* Ba2LaPt3Sn3 (R32): HSE06 (remark: doubtful: the cell and its end members may not have kept one structure) energy relative to the composition-weighted average of BaPtSn and LaPtSn in their P-6m2 forms 39.71 meV atom⁻¹
* W3Te4 (P63/m): r2SCAN+SOC average DOS within approximately ±0.4 eV of the Fermi level 0.572 states/eV per atom
* AgLiIn2Se4 (I-4): GGA-PBEsol hole effective mass (harmonic mean over directions) 0.377 mₑ, Hill shear modulus 13.64 GPa, Young's modulus (Voigt–Reuss–Hill average) 36.85 GPa, elastic constant C11 51.20 GPa, elastic constant C12 35.12 GPa
* In2GaTe3 (P-3m1): GGA-PBEsol average DOS within approximately ±0.2 eV of the Fermi level 0.386 states/eV per atom, direction-averaged ω_p 5.882 eV, Drude ħω_p (ab-plane component) 5.896 eV, ρ × λ (directional average) 14.09 10⁻¹⁶ Ω m², ρλ figure of merit for basal-plane transport 13.87 10⁻¹⁶ Ω m², ρλ along the c-axis 14.55 10⁻¹⁶ Ω m²